Within PBEsol on HSE06 geometries, the B_C-C_i associate in 4H-silicon carbide (4H polytype, charge 0, spin 1/2, on the quasi-cubic site of C, about Cs symmetry, nucleus: C with 4 Si at 1.85 to 1.89 Å, 2.8 Å from the atom with the most spin, mean of 2 alike) (remark: this charge is never the stable one) is found to have an A_iso(¹³C) of 16.3 MHz, a dipolar ¹³C hyperfine coupling constant T (A∥ = a_iso + 2T) of 1.56 MHz and a local spin population from Voronoi analysis of 0.018 electrons.
The V_C-H_i associate in diamond (carbon) (charge -2, spin 1/2, about Cs symmetry, nucleus: C with 3 C at 1.48 to 1.51 Å, with the most spin, mean of 2 alike) was studied in DD-PBE0 on HSE06 geometries, where its A_iso(¹³C) equals 184 MHz, its dipolar ¹³C hyperfine coupling constant T (A∥ = a_iso + 2T) equals 40.7 MHz and its local spin population from Voronoi analysis equals 0.363 electrons.